According to CCSD(T)//ωB97X-D3(BJ), the gas-phase ion-pair formation e⁻ + Zr(NMe2)2 → Zr(NMe2)⁺ (rearranged) + NMe2⁻ + e⁻ (remark: not checked against measurements; a ground state's spin is unsure) has a thermochemical threshold energy at 0 K of 9.20 eV.

At the G0W0@ωB97X-D3(BJ)//ωB97X-D3(BJ) level, gaseous Ag(Me-amd) (name: (N,N'-dimethylacetamidinato)silver) (remark: not checked against measurements) shows a binding energy of occupied level 7 (counted from the highest, with levels of like energy grouped) of 12.0 eV, a binding energy of occupied level 8 (counted from the highest, with levels of like energy grouped) of 12.3 eV, a binding energy of occupied level 9 (counted from the highest, with levels of like energy grouped) of 13.1 eV, a binding energy of occupied level 10 (counted from the highest, with levels of like energy grouped) of 13.7 eV, a binding energy of occupied level 11 (counted from the highest, with levels of like energy grouped) of 14.1 eV and a binding energy of occupied level 12 (counted from the highest, with levels of like energy grouped) of 15.0 eV.

According to r2SCAN+rVV10, the band of the symmetric C-H stretch of CH2 bonded to two C (2 modes per cell) at the reacting site after the step O-H* + SiMe3(NC4H8) → O-SiMe2(NC4H8)* + CH4 on amorphous SiO2 with 4.1 OH per nm² (1.5 nm² cell) (remark: such values missed their lab check in r2SCAN+rVV10; one small patch, and a learned potential made the glass; the product may have lower forms) has a harmonic wavenumber (intensity-weighted mean) of 3027 cm-1, an anharmonic wavenumber (Morse estimate) of 2899 cm-1 and a harmonic wavenumber with D in place of H of 2208 cm-1.

According to HSE06 ΔSCF on r2SCAN+rVV10 geometries, a surface Zr atom (bonded to 6 O, and to O of the adsorbate; 1.7 Å below the adsorbate-free surface's top heavy atom) beside intact adsorbed acetone on hydroxylated monoclinic ZrO2(-111), with 4.5 bridging OH per nm² (coverage 0.75 per nm²) (remark: its lab check passed, but had no case like this; its calibration, in a metal, may not carry over; a bond of the surface opens; less sure for a transition metal in a compound) has a core-level Zr 3d5/2 binding energy (from the vacuum level of the adsorbate-free surface, calibrated to one measured line) of 186.00 eV.

At the HSE06 ΔSCF on r2SCAN+rVV10 geometries level, a C atom (in C5HF6O2; bonded to H and 2 C) of reacted hexafluoroacetylacetone (enol) (split into C5HF6O2 (on Zn) and H (on O)) on hydroxylated wurtzite ZnO(10-10) with 3.0 terminal OH, 3.0 bridging OH and 3.0 H2O per nm² (coverage 0.75 per nm²) (remark: not checked against measurements; other products may be lower) shows a core-level C 1s binding-energy shift (relative to C bonded to H and 2 C in gaseous Hhfac) of -2.17 eV.

At the r2SCAN+rVV10 level, the reaction Ta-N + CH3OH → Ta-OCH3 + H-N of one molecule with one Ta-N bond in amorphous Ta3N5 (at one 1.91 Å bond picked for a low product, with the attacked Ta bonded to 6 N, and the leaving N to 3 Ta at angles of 95° and 112° to the bond, in the product) (remark: a learned potential made the glass; other bonds change too; the molecule falls apart with no barrier; the attacked bond doesn't fully break) shows a Bader charge of the attacked Ta of 2.59 e, a Bader charge of the leaving N of -1.51 e, a Bader charge of the molecule's O of -1.23 e and a Bader charge of the transferred H of 0.46 e.

At the DD-r2SCAN level, the complex formed by Si-site Al and a vacant O site in zircon-type ZrSiO4 (in its lowest form at each charge) (remark: the supercell may bias an open shell's anisotropy; not checked against measurements) shows a slope of the formation energy with tensile biaxial strain in the (001) plane (charge +2, Fermi level at the valence band top) of -105 meV/%, a slope of the formation energy with tensile strain under uniaxial stress along [100] (charge +2, Fermi level at the valence band top, minimum over orientations) of -69 meV/% and a slope of the formation energy with tensile strain under uniaxial stress along [100] (charge +2, Fermi level at the valence band top, maximum over orientations) of -31 meV/%.

According to HISS, the complex formed by Hf-site Ga and a vacant O site in HZO in No. 7 (on the O site with 2 Hf + 1 Zr neighbours at a mean 2.11 Å, net spin 0 μB at charge +1 and 1 μB at charge 0, in a metastable form at charge +1) (remark: one charge is never the lowest (negative U); such values missed their lab check) has a relaxation energy (charge +1, from the geometry of charge 0) of 1.67 eV, a Huang Rhys factor (charge +1, from the geometry of charge 0) of 51, an effective phonon energy (charge +1, along the +1/0 configuration coordinate) of 29 meV, a relaxation energy (charge 0, from the geometry of charge +1) of 1.25 eV, a Huang Rhys factor (charge 0, from the geometry of charge +1) of 43 and an effective phonon energy (charge 0, along the +1/0 configuration coordinate) of 25 meV.